Computed values

compound & space group & method & result \\
\hline
As$_4$Hf$_2$NiPd$_3$Zr & Pm, no. 6 & r²SCAN & electron occupation of the 5d subshell per hafnium atom 3.0; hafnium 5d band centre (filled states only, Fermi level at zero) -3.23 eV; electron occupation of the 4d subshell per zirconium atom 3.1; zirconium 4d band centre (filled states only, Fermi level at zero) -3.01 eV; electron occupation of the 3d subshell per nickel atom 8.9; nickel 3d band centre (filled states only, Fermi level at zero) -2.05 eV \\
BaCuGa$_4$Pt$_2$ & R-3m, no. 166 & r²SCAN & electron occupation of the 5p subshell per barium atom 5.9; barium 5p band centre (filled states only, Fermi level at zero) -13.81 eV; electron occupation of the 5d subshell per platinum atom 9.0; platinum 5d band centre (filled states only, Fermi level at zero) -3.84 eV; electron occupation of the 3d subshell per copper atom 9.7; copper 3d band centre (filled states only, Fermi level at zero) -3.58 eV \\
BaGePtSr & R3m, no. 160 & r²SCAN+rVV10 & electron occupation of the 5p subshell per barium atom 6.0; barium 5p band centre (filled states only, Fermi level at zero) -14.09 eV; electron occupation of the 5d subshell per platinum atom 9.2; platinum 5d band centre (filled states only, Fermi level at zero) -3.31 eV; electron occupation of the 4s subshell per germanium atom 1.7; germanium 4s band centre (filled states only, Fermi level at zero) -8.47 eV \\
AuHf$_2$Rh & P4/mmm, no. 123 & r²SCAN & electron occupation of the 5d subshell per hafnium atom 3.0; hafnium 5d band centre (filled states only, Fermi level at zero) -2.89 eV; electron occupation of the 4d subshell per rhodium atom 8.3; rhodium 4d band centre (filled states only, Fermi level at zero) -3.39 eV; electron occupation of the 5d subshell per gold atom 9.5; gold 5d band centre (filled states only, Fermi level at zero) -5.49 eV \\
BaISb & Cmcm, no. 63 & r²SCAN+rVV10 & electron occupation of the 5p subshell per iodine atom 5.7; iodine 5p band centre (filled states only, Fermi level at zero) -3.43 eV \\
C$_{14}$H$_{20}$N$_2$S$_2$ & P2$_1$/c, no. 14 & r²SCAN+rVV10 & electron occupation of the 2p subshell per carbon atom 2.9; DOS-weighted average of E − E$_{VBM}$ over occupied C 2p states -4.67 eV; electron occupation of the 1s subshell per hydrogen atom 0.7; DOS-weighted average of E − E$_{VBM}$ over occupied H 1s states -4.94 eV; electron occupation of the 2p subshell per nitrogen atom 3.5; DOS-weighted average of E − E$_{VBM}$ over occupied N 2p states -3.72 eV \\
B$_2$CCo$_2$NY$_2$ & P4mm, no. 99 & r²SCAN & electron occupation of the 2p subshell per carbon atom 3.3; carbon 2p band centre (filled states only, Fermi level at zero) -2.63 eV; electron occupation of the 2p subshell per nitrogen atom 4.1; nitrogen 2p band centre (filled states only, Fermi level at zero) -4.23 eV \\
Br$_2$Tl & Pnna, no. 52 & r²SCAN+rVV10 & electron occupation of the 6s subshell per thallium atom 1.6; DOS-weighted average of E − E$_{VBM}$ over occupied Tl 6s states -4.09 eV; electron occupation of the 6p subshell per thallium atom 1.1; electron occupation of the 4p subshell per bromine atom 5.3; DOS-weighted average of E − E$_{VBM}$ over occupied Br 4p states -1.44 eV \\
Fe$_2$InTa & Fm-3m, no. 225 & r²SCAN & electron occupation of the 5p subshell per indium atom 2.7; indium 5p band centre (filled states only, Fermi level at zero) -3.36 eV \\
CoO$_8$Os$_2$Rb & C2/m, no. 12 & r²SCAN+U & electron occupation of the 2p subshell per oxygen atom 4.8; oxygen 2p band centre (filled states only, Fermi level at zero) -5.22 eV \\
C$_3$H$_5$KO$_4$ & P2$_1$/c, no. 14 & r²SCAN+rVV10 & electron occupation of the 2p subshell per oxygen atom 4.8; DOS-weighted average of E − E$_{VBM}$ over occupied O 2p states -2.89 eV \\
Ga$_3$Rh$_2$Sr & P6/mmm, no. 191 & r²SCAN & electron occupation of the 4d subshell per rhodium atom 8.5; rhodium 4d band centre (filled states only, Fermi level at zero) -2.55 eV; electron occupation of the 4s subshell per gallium atom 1.1; gallium 4s band centre (filled states only, Fermi level at zero) -6.99 eV; electron occupation of the 4p subshell per gallium atom 2.2; gallium 4p band centre (filled states only, Fermi level at zero) -3.54 eV \\